Compound, Method, Remark, "Formation energy (against CH4(g), H2O(g) and H2(g)) [eV]"
CH₃CHC(O)CHC on Ru(0001), r2SCAN+rVV10//rev-vdW-DF2, the same calculation in rev-vdW-DF2 missed its lab check, 4.26